Calculated properties

Crystal & Space group & System & Functional & Hole mass (harmonic mean over directions) [m_e] & Energy relative to the unstrained cell [meV/atom] & Mean in-plane stress, positive in tension [GPa] \\
\hline
monoclinic Lu$_2$AlNbO$_7$ & No. 8 & biaxially strained by +0.8% in the (001) plane & LAK & 3.615 & 1.050 & 1.841 \\